DFT results

Compound; Case; Method; Remark; Infrared intensity (per cell, field normal to the surface) [km/mol]
H-terminated Si(111) (one H per surface Si atom); band of the bend of SiH bonded to three Si (8 modes per cell) at the reacting site after the step Si-H* + Hf(NEtMe)4 → Si-Hf(NEtMe)3* + HNEtMe, 1.2 nm² cell; rev-vdW-DF2; "not checked against measurements; the product may have lower forms"; 0.1